First-principles data

formula	space group	system	theory	remark	result	experimental value
Cs4PbCl6	R-3c	-2.4% biaxial strain in the (11-20) plane, other dimensions held	GGA-PBE	doubtful	hole effective mass mh* harmonically averaged over directions 4.693 m_0	-
trigonal In2AuCl3 (indium gold chloride)	P-3m1, trigonal	-	LDA (VWN)	-	hole effective mass mh* harmonically averaged over directions 0.546 m_0	-
hexagonal K6ZnS4 (potassium zinc sulfide)	P63mc, hexagonal	[11-20] axis strained uniaxially by -1.5%	r²SCAN	doubtful	hole effective mass mh* harmonically averaged over directions 1.689 m_0	-
monoclinic GeHf5N8	Pm, monoclinic	-	r²SCAN	doubtful	hole effective mass mh* harmonically averaged over directions 1.706 m_0	-
rhombohedral GeSi4C5	R3m, rhombohedral	-	GGA-PBE	-	hole effective mass mh* harmonically averaged over directions 0.580 m_0	-
monoclinic CuSbI4	P2/m, monoclinic	-	vdW-DF2	doubtful	hole effective mass mh* harmonically averaged over directions 1.089 m_0	-
tetragonal Li2TaNbO6 (lithium tantalum niobium oxide)	P4/m, tetragonal	-	r²SCAN	-	hole effective mass mh* harmonically averaged over directions 1.746 m_0	-
Mg6ZnO7	R-3m	-1% uniaxial strain along [11-20]	r²SCAN	-	hole effective mass mh* harmonically averaged over directions 1.563 m_0; energy relative to the unstrained structure 0.927 meV/atom; σ_uniaxial (tensile > 0) -3.205 GPa	-
cubic CsRbSnI6 (cesium rubidium tin iodide)	F-43m, cubic	-	r2SCAN+D3(BJ)	doubtful: the gap is so narrow that the bands may be inverted	hole effective mass mh* harmonically averaged over directions 0.827 m_0	-
Ge2SeTe	-	sheet	GLLB-SC	-	hole effective mass mh* harmonically averaged over directions 0.172 m_0	-
GaAlAs2	P3m1	+1.2% biaxial strain in the (0001) plane	GGA-PBEsol	-	hole effective mass mh* harmonically averaged over directions 0.164 m_0	-
Ba3Ti2SnO9	Cmmm	+2.4% uniaxial strain along [100]	r²SCAN	-	hole effective mass mh* harmonically averaged over directions 1.263 m_0; energy relative to the unstrained structure 6.456 meV/atom; σ_uniaxial (tensile > 0) 6.460 GPa	-
trigonal SnSiC2	P3m1, trigonal	-	r²SCAN	-	hole effective mass mh* harmonically averaged over directions 0.474 m_0	-
rhombohedral ScAlO3 (scandium orthoaluminate)	R3c, rhombohedral	-	r²SCAN	-	hole effective mass mh* harmonically averaged over directions 1.112 m_0	-
orthorhombic Sr4ZrSn3O12 (strontium zirconium tin oxide)	Pmmm, orthorhombic	at 2 GPa	r²SCAN	doubtful	hole effective mass mh* harmonically averaged over directions 1.123 m_0	-
calcite-type gallium orthoborate	R-3c, rhombohedral	[1-100] axis strained uniaxially by -0.5%	GGA-PBEsol	doubtful	hole effective mass mh* harmonically averaged over directions 1.377 m_0	-
orthorhombic MgGeSb2	Pna21, orthorhombic	+1% (001) biaxial strain, out-of-plane dimension fixed	GGA-PBEsol	-	hole effective mass mh* harmonically averaged over directions 0.084 m_0; energy relative to the unstrained structure 1.876 meV/atom; mean in-plane stress σ∥ (positive = tensile) 0.980 GPa	-
monoclinic Hg2ZnTe3 (mercury zinc telluride)	C2, monoclinic	[100] axis strained uniaxially by -0.5%	GGA-PBE	doubtful	hole effective mass mh* harmonically averaged over directions 0.518 m_0	-
trigonal W4Se7Te	P3m1, trigonal	+3% isotropic strain within the (0001) plane	PBE+D3(BJ)	-	hole effective mass mh* harmonically averaged over directions 0.875 m_0; energy relative to the unstrained structure 23.68 meV/atom; mean in-plane stress σ∥ (positive = tensile) 5.982 GPa	-
ZrGeO4	Pmn21	-	GGA-PBE	-	hole effective mass mh* harmonically averaged over directions 1.866 m_0	-
ZrO2	P42/nmc	-3% biaxial strain in the (100) plane	mBJ	doubtful	hole effective mass mh* harmonically averaged over directions 1.605 m_0	-
orthorhombic Lu3NbO7 (lutetium niobium oxide)	Cmcm, orthorhombic	lattice parameters set to La3NbO7 values	GGA-PBE	-	hole effective mass mh* harmonically averaged over directions 1.851 m_0	-
Ni2GeO4	Fd-3m	+1.5% biaxial strain in the (001) plane	mBJ	-	hole effective mass mh* harmonically averaged over directions 1.792 m_0; largest on-site spin moment 1.783 μB	unstrained Ni2GeO4 (spinel, Fd-3m): ordered moment = 2.2 μB (for Ni, neutron diffraction)
tetragonal WO3 (tungstic oxide)	P-421m, tetragonal	+2.4% (001) biaxial strain, out-of-plane dimension fixed	GGA-PBE	doubtful	hole effective mass mh* harmonically averaged over directions 2.013 m_0	-
tetragonal Na4SSe	P4/mmm, tetragonal	+2% isotropic strain within the (001) plane	AM05	-	hole effective mass mh* harmonically averaged over directions 0.869 m_0	-
SrLaGaO4	I4mm	+1% uniaxial strain along [110]	WC	-	hole effective mass mh* harmonically averaged over directions 2.286 m_0; energy relative to the unstrained structure 0.787 meV/atom; σ_uniaxial (tensile > 0) 1.893 GPa	-
In4Se3S	-	sheet	GGA-PBEsol	doubtful	hole effective mass mh* harmonically averaged over directions 3.593 m_0	-
orthorhombic Al3PAs2	Imm2, orthorhombic	[010] axis strained uniaxially by +2%	DFT-LDA	-	hole effective mass mh* harmonically averaged over directions 0.269 m_0; energy relative to the unstrained structure 3.076 meV/atom; σ_uniaxial (tensile > 0) 2.273 GPa	-
rhombohedral Pb2ZrSnO6 (lead zirconium tin oxide)	R3m, rhombohedral	-	revPBE	-	hole effective mass mh* harmonically averaged over directions 1.905 m_0; total-energy difference E − E_Pmm2 -19.23 meV/atom	-
HfZrSiGeO8	I-4m2	-	GGA-PBE	-	hole effective mass mh* harmonically averaged over directions 2.689 m_0	-
monoclinic MgZn2S3 (magnesium zinc sulfide)	Cc, monoclinic	strained +3.6% in shear between [001] and [010]	GGA-PBEsol	-	hole effective mass mh* harmonically averaged over directions 0.452 m_0	-
tetragonal Li4SrN2 (lithium strontium nitride)	I41/amd, tetragonal	-	GGA-PBEsol	-	hole effective mass mh* harmonically averaged over directions 4.342 m_0	-